Simulation summary

## tetragonal barium aluminum zirconium oxide (BaAl2ZrO6) (space group P4/mmm)
GGA-PBE results
calculated min. direct gap: 2.095 eV

## AuCu3Sn4 (space group C2), +1% biaxial strain in the (001) plane
r2SCAN meta-GGA results
maximum first-shell bond length around gold: 2.825 Å
strain along the (001) plane normal: -1.004 %